Simulation summary

## cubic Al4Sb3As (P-43m, no. 215), N_As, alloy with an ordered atomic arrangement
DD-RSH-CAM results
remark: a further charge may be stable
only thermodynamically stable charge state: 0.00 e

## rhombohedral diantimony tritelluride (R-3m, no. 166), Rh_Sb
HSE06 results
remark: this method missed its lab check
only thermodynamically stable charge state: 0.00 e

## cubic Zn7MgSe8 (F-43m, no. 216), Be_Mg, alloy with an ordered atomic arrangement
r2SCAN with HSE06 band edges results
only thermodynamically stable charge state: 0.00 e

## rhombohedral Bi2Se3 (R-3m), Ga on Bi's site
DD-RSH-CAM results
remark: a further charge may be stable; this method missed its lab check
only thermodynamically stable charge state: 0.00 e

## tetragonal Al2SbAs (P-4m2, no. 115), Er_Al, alloy with an ordered atomic arrangement
DD-RSH-CAM results
only thermodynamically stable charge state: 0.00 e

## cristobalite-like germanium(IV) selenide (I-42d, no. 122), Li_i
r2SCAN+rVV10 with HSE06 band edges results
remark: the carriers may be the host's own; a lower state may be missing; a further charge may be stable
only thermodynamically stable charge state: 1 e

## α-diarsenic tritelluride, Pt_As, Wyckoff position 4i, 6-fold coordinated by Te, average bond length 2.87 Å
r2SCAN+rVV10 with HSE06 band edges results
remark: a further charge may be stable; this method missed its lab check
only thermodynamically stable charge state: 1 e